Q: What does DFT-LDA give for Pt$_{5}$PbGe (space group P4/mmm, #123)?
A: The E$_{f}$ is -0.24 eV atom⁻¹.

Q: What does DFT (PBEsol) give for MoNi4 (space group R-3m)?
A: The E$_{f}$ is 0.13 eV atom⁻¹.

Q: What does RPA@r²SCAN give for ScNbNi$_{4}$Al$_{2}$ (space group P-6m2, #187)?
A: The E$_{f}$ is -0.49 eV atom⁻¹.

Task: estimate the r2SCAN meta-GGA result for RbYIn$_{2}$I$_{6}$ (space group R3, #146).
Answer: E$_{f}$ -1.34 eV atom⁻¹